Simulation summary

[HSE06 hybrid DFT] Sr9Al8SnSi18 (P1, No. 1), middle pair: density of electronic states g(E) within roughly 0.4 eV on either side of the Fermi level = 0.154 states/eV per atom
[HSE06 hybrid DFT] Zr4VIrGa2 (I4/mmm): density of electronic states g(E) within roughly 0.4 eV on either side of the Fermi level = 0.466 states/eV per atom
[vdW-DF-C09] Mg3Zr2Ga3 (Pmmm, No. 47), neutral V_Mg (site 2 of 3), 32-atom cell: density of electronic states g(E) within roughly 0.4 eV on either side of the Fermi level = 0.379 states/eV per atom
[HSE06 hybrid DFT] Ca3PdZn8 (C2/m, No. 12), Cd_Ca (16-fold site), 1 in 9: density of electronic states g(E) within roughly 0.4 eV on either side of the Fermi level = 0.332 states/eV per atom
[r2SCAN+SOC] Mg2Ge (P4/nmm, No. 129): density of electronic states g(E) within roughly 0.4 eV on either side of the Fermi level = 0.247 states/eV per atom
[HISS] ordered Hf2.5Ti1.5Mo3 (Pm, No. 6): density of electronic states g(E) within roughly 0.4 eV on either side of the Fermi level = 0.774 states/eV per atom
[r2SCAN+SOC] Pd2CuIn (I4/mmm), neutral Cu-on-In antisite, 32-atom cell: density of electronic states g(E) within roughly 0.4 eV on either side of the Fermi level = 0.265 states/eV per atom
[WC] BaCuS2 (P4/mmm, No. 123): density of electronic states g(E) within roughly 0.4 eV on either side of the Fermi level = 0.350 states/eV per atom